Computed values

- amorphous La2Si2O7 network, one H2 molecule, at one cell's bottleneck, in a ring of 2 La, 3 Si and 5 O atoms, centred 0.85 Å from the nearest atom of the undisturbed glass, closest contact H to O 2.03 Å: r²SCAN+rVV10 (remark: a learned potential made the glass; bonds of the glass change) length of the hop over the barrier 3.4 Å, largest net move of an atom of the glass in the hop over the barrier 2.1 Å, barrier of that single hop from its shallower side (at coarser settings) 0.27 eV, barrier of that single hop from its deeper side (at coarser settings) 1.10 eV